Computed values

amorphous InGaZnO4 of low density (5.24 g/cm³), O atom (of a hydroxyl; neighbours Zn at 2.12 Å (which has 4 O), In at 2.29 Å (5 O), In at 2.60 Å (6 O); H at 0.986 Å; 0.99 Å from the defect) at interstitial H (charge +1; as a hydroxyl; nearest metals Zn at 2.6 Å, Zn at 2.6 Å, In at 2.8 Å, In at 2.9 Å and Ga at 3.2 Å) / LAK on r2SCAN geometries (remark: such values missed their lab check; a learned potential made the glass) / ¹⁷O C_Q: -5.28 MHz / EFG asymmetry parameter η: 0.37